vapor-phase C2F5COF splitting into neutral C2F5 and FCO fragments, parent molecule: pentafluoropropionyl fluoride
functional: PBE0-D3(BJ)//ωB97X-D3(BJ)
remark: not checked against measurements
bond dissociation energy at 0 K: 3.53 eV

thermal ALD of RuAl on Al-terminated RuAl(100) from [RuCl2(CO)3]2, then Al(CH3CH(CH2)CH3)3, doses: 10 Pa for 2 s then 100 Pa for 10 s, with 5 s purges
functional: a mean-field microkinetic model on RPBE//rev-vdW-DF2 (worse than guessing on published processes)
remark: this model missed its lab check; growth from the precursor alone may be false; the model has no sink for the precursor's carbon, so any that stays limits growth; no growth of RuAl; that may be false, as this functional puts deposition too far uphill
net Al growth per cycle (400 °C): 0.00 atoms/nm²
net Ru growth per cycle (400 °C): 0.00 atoms/nm²

a shorted capacitor of polar (Pca21) Hf0.5Zr0.5O2 (001) between W(110) electrodes, 8 cation planes thick, ordered alloy, bcc W strained to fit the film, abrupt single-domain model, polarization counted from cubic fluorite, with 1/2 H added for each outermost cation at its top interface, polarized away from the top interface
functional: RPBE on r2SCAN+rVV10 geometries
remark: the same calculation in HSE06 missed its lab check
electron barrier (interface that the polarization points away from): 1.63 eV
electron barrier (interface that the polarization points toward): 1.70 eV
hole barrier (interface that the polarization points away from): 2.53 eV
hole barrier (interface that the polarization points toward): 2.46 eV

electron-attachment-induced cleavage of vapor-phase CFBrI2 into neutral CFI2 and the atomic bromine anion
functional: ωB97M-V//ωB97X-D3(BJ)
remark: not checked against measurements
thermochemical threshold energy at 0 K: -0.80 eV